Calculations on P$_{\mathrm{S}}$ (site 5 of 6) in Cd$_3$HgZn$_2$S$_6$ (space group P3m1, #156) (substitution level 1/18) with DD-r²SCANH yield a calculated E$_{gap}$ (HOMO-LUMO) of 0.000 eV.

Calculations on N substituting for S in vysotskite (PdS) (space group P42/m) (1 in 16) with r2SCAN yield a calculated E$_{gap}$ (HOMO-LUMO) of 0.000 eV.

With r²SCAN0, we obtain for V$_{\mathrm{N}}^{0}$ in ZrNbNO$_3$ (space group P2$_1$, #4) (24-atom host supercell) a calculated E$_{gap}$ (HOMO-LUMO) of 2.048 eV, a total spin magnetic moment of the cell of 1 Bohr magnetons and a largest on-site spin moment of 0.533 Bohr magnetons.

With PBEsol, we obtain for Sn substituting for As (site 2 of 3) in In6PAs5 (space group R3) (1 in 20) a calculated E$_{gap}$ (HOMO-LUMO) of 0.000 eV.

Calculations on Cd$_{\mathrm{Te}}^{0}$ (site 1 of 2) in Cd$_6$SSe$_2$Te$_3$ (space group P-4m2, #115) (24-atom host supercell) with r²SCAN+D4 (remark: doubtful: the k-points may have missed a band edge, or a crossing of bands) yield a calculated E$_{gap}$ (HOMO-LUMO) of 0.065 eV.

With HSE06, we obtain for Se$_{\mathrm{As}}$ (site 3 of 6) in GaBAs$_2$ (space group P3m1, #156) (substitution level 1/24) a calculated E$_{gap}$ (HOMO-LUMO) of 0.000 eV.

Calculations on Ge$_{\mathrm{Ga}}$ (next to 1 As and 3 Sb) in In$_5$Ga$_2$AsSb$_6$ (space group Cm, #8) (substitution level 1/6) with HSE06 yield a calculated E$_{gap}$ (HOMO-LUMO) of 0.000 eV.

With HSE06+D3(BJ), we obtain for Pb$_{\mathrm{W}}$ in 2H-WS$_2$ (space group P6$_3$/mmc, #194) (substitution level 1/8) (remark: doubtful: the moment doesn't fit the electron count, so bands are partly filled on this k-mesh) a calculated E$_{gap}$ (HOMO-LUMO) of 0.000 eV, a total spin magnetic moment of the cell of 1 Bohr magnetons and a largest on-site spin moment of 0.221 Bohr magnetons.

With HLE17, we obtain for KAgF$_4$ (space group I4/mcm, #140) a calculated E$_{gap}$ (HOMO-LUMO) of 2.190 eV.

Calculations on Ti$_{\mathrm{Ta}}$ (site 2 of 2) in ordered Ta$_{0.5}$Nb$_{0.5}$P (space group C2, #5) (16.7% Ti substitution) with r2SCAN yield a calculated E$_{gap}$ (HOMO-LUMO) of 0.000 eV.

Calculations on a neutral Cd vacancy (site 2 of 3) in Cd3Zn4O7 (space group R3m) (42-atom cell) with HSEsol yield a calculated E$_{gap}$ (HOMO-LUMO) of 0.077 eV and a largest on-site spin moment of 0.684 Bohr magnetons.

Calculations on V$_{\mathrm{N}}^{0}$ (next to 4 Ge) in HfGe$_5$N$_8$ (space group R-3m, #166) (28-atom host supercell) with HSE06 yield a calculated E$_{gap}$ (HOMO-LUMO) of 0.000 eV.

Calculations on Sn$_{\mathrm{As}}$ in In$_2$Ga$_4$As$_3$Sb$_3$ (space group P31m, #157) (substitution level 1/9) with r²SCAN+SOC yield a calculated E$_{gap}$ (HOMO-LUMO) of 0.000 eV.

Calculations on V$_{\mathrm{P}}^{0}$ in In$_4$Al$_2$P$_3$As$_3$ (space group R3, #146) (24-atom host supercell) with PBEsol yield a calculated E$_{gap}$ (HOMO-LUMO) of 0.000 eV.

With TM, we obtain for Hf$_{\mathrm{Ti}}$ in TiSiC$_2$ (space group Pmc2$_1$, #26) (substitution level 1/8) a calculated E$_{gap}$ (HOMO-LUMO) of 0.000 eV.

With HSE06, we obtain for V$_{\mathrm{As}}^{0}$ (site 4 of 7) in In$_3$Ga$_3$AlAs$_7$ (space group P1, #1) (28-atom host supercell) a calculated E$_{gap}$ (HOMO-LUMO) of 0.000 eV.